Computed values

1. silanol-terminated SiO₂ (α-cristobalite, (101) face) with 4.9 single ≡Si–OH sites per nm², C atom (in a molecule with no bond to the surface; bonded to 3 H and O) of intact adsorbed SiMe3(OMe), coverage 0.61 × 10¹⁴ cm⁻²: r2SCAN ΔSCF on r2SCAN+rVV10 geometries (remark: not checked against measurements) core-level C 1s binding-energy shift (relative to C bonded to 3 H and O in gaseous SiMe3(OMe)) -0.07 eV, initial-state part of the C 1s shift (relative to C bonded to 3 H and O in gaseous SiMe3(OMe)) 0.67 eV, final-state (screening) part of the C 1s shift (relative to C bonded to 3 H and O in gaseous SiMe3(OMe)) -0.74 eV